DFT results

We ran rSCAN on Pd3 S2 Te1 (R32) (remark: doubtful: it includes the strain energy of another functional's geometry) and found that its mixing energy relative to PdTe and PdS in the P63/mmc structure is 41.34 meV atom⁻¹.